First-principles data

1. LaIn2NC2 in P-3m1: DFT-PBEsol electronic density of states near the Fermi level (within about 0.2 eV) 0.803 states/eV per atom
2. ZrRuRhGa in F-43m: SCAN electronic density of states near the Fermi level (within about 0.2 eV) 0.082 states/eV per atom
3. Cu2ZnPbSe4 in I-4, at p = 4 GPa: r²SCAN-L electronic density of states near the Fermi level (within about 0.2 eV) 0.246 states/eV per atom
4. PdNiGeSi in Pmc21: DFT-r2SCAN electronic density of states near the Fermi level (within about 0.2 eV) 0.271 states/eV per atom
5. ScPd5Sb in P4/mmm, on the lattice of ScPd5As: DFT-r2SCAN electronic density of states near the Fermi level (within about 0.2 eV) 0.168 states/eV per atom
6. C40 TaGe2: DFT (LDA) electronic density of states near the Fermi level (within about 0.2 eV) 0.368 states/eV per atom
7. CaAu2AgZn2 in P-3m1: DFT-r2SCAN electronic density of states near the Fermi level (within about 0.2 eV) 0.319 states/eV per atom, direction-averaged ω_p 6.179 eV, in-plane Drude plasma frequency 6.777 eV, ω_p ∥ c 4.762 eV, direction-averaged ρλ 12.66 10⁻¹⁶ Ω m², ρ_0λ within the basal plane 10.69 10⁻¹⁶ Ω m²
8. La2NiAs2 in I4/mmm: PBEsol+SOC electronic density of states near the Fermi level (within about 0.2 eV) 0.331 states/eV per atom
9. YSc2InN in P4/mmm, [110] axis strained uniaxially by +0.75%: HSE12 electronic density of states near the Fermi level (within about 0.2 eV) 0.378 states/eV per atom, strain energy per atom 0.780 meV per atom, uniaxial stress (+ tensile, − compressive) 1.706 GPa
10. Nb2WMoC4 in Cm: SOGGA11 electronic density of states near the Fermi level (within about 0.2 eV) 0.527 states/eV per atom
11. LaNiZnGa2 in I-4m2: PBEsol+SOC electronic density of states near the Fermi level (within about 0.2 eV) 0.785 states/eV per atom
12. Y2BiO2 in I4/mmm: PBEsol+SOC electronic density of states near the Fermi level (within about 0.2 eV) 0.129 states/eV per atom